Computed values

Formula, Symmetry, Method, Result
scheelite-type yttrium orthovanadate (001), -, DFT (r2SCAN), ionization potential 7.56 eV
InSbTe3, "P2_1/m, no. 11", r²SCAN+rVV10, shear modulus 14 GPa; Young's modulus 37 GPa